| Crystal | Space group | Case | Method | Result | experimental value |
|---|---|---|---|---|---|
| Hf5Al2C3 | R-3m | - | PET-MAD-S 1.6 (machine-learned potential) | elastic stiffness constant C44 121.9 GPa | - |
| wurtzite MgO | P63mc | (11-20) surface, 5.0 Å film | r²SCAN | electron affinity χ 2.20 eV | MgO (rocksalt, Fm-3m): electron affinity = 0.85 eV (300 K) |
| ZnGeO3 | C2/c | - | HSE06@PBE | calculated band gap 4.04 eV | - |
| LiFe2ZnAs2 | P4mm | In atom occupying a Li lattice site, site fraction 1/4 | GGA-PBE | cell parameter a 3.928 Å; c 5.737 Å; average distance from the dopant site to its 9 nearest neighbors 2.771 Å; per-atom volume change ΔV/V_0 2.704 % | - |
| Au3CuSn4 | C2/m | (100) face, d_slab = 10.8 Å | SevenNet-0 (machine-learned potential) | specific surface energy 0.49 J/m² | - |
| ScAgGe | - | (10-10) film, about 8 Å thick (on the ordered crystal's own axes), with Zn for the outermost Ag | DFT-LDA | electronic density of states near the Fermi level (within about 0.2 eV) 0.771 states/eV per atom | - |
| α-Ta2C | P-3m1 | neutral C interstitial, under -1.5% of biaxial strain in the (0001) plane, 27-atom cell | GGA-PBEsol | max. displacement of host atoms 0.149 Å | - |
| Ga3P2As | P3m1 | (11-20) surface, 7.8 Å film | GGA-PBE | VBM depth below vacuum 5.22 eV | - |
| TiAl | P-3m1 | - | PET-OMat-S (machine-learned potential) | cell volume per atom 16.8 Å³/atom | - |
| AgCuIn4 | I422 | (100) face, d_slab = 10.2 Å | r²SCAN | mean distance to the closest neighbouring atom 2.732 Å; film thickness measured between the outermost atomic centers 8.852 Å; minimum atomic pair distance r_min 2.691 Å | - |
| ordered VSe0.5S0.5 | Pmmn | (100) face, d_slab = 9.6 Å | GGA-PBEsol | specific surface energy 1.17 J/m² | - |
| LaCuO2 | - | (11-20) film, thickness ≈ 8 Å, In substituted for the outermost La | GGA-PBE | electron affinity χ 3.75 eV | - |
| MgPbO2 | P4mm | sheet, 1L | DFT-LDA | calculated direct gap E_g,dir 3.247 eV | - |
| In2GaAlO6 | P-6m2 | neutral In monovacancy, vs. pure elements, 30 atoms/cell | GGA-PBEsol | energy of formation 8.91 eV | - |
| ordered Hf0.25Zr0.75N | Pm-3m | - | PET-OMAD-S (machine-learned potential) | S-wave velocity of the polycrystalline material 3.953 km s⁻¹; elastic Debye temperature θ_D 576.8 K | - |
| FeNiB2 | - | (010) film, slab thickness of about 7 Å, indexed in the ordered cell, Fe atoms nearest the surface replaced with Co | GGA-PBEsol | electronic density of states near the Fermi level (within about 0.2 eV) 0.549 states/eV per atom; spin polarization around the Fermi energy -10.91 %; largest local magnetic moment (spin contribution) 0.786 μB | - |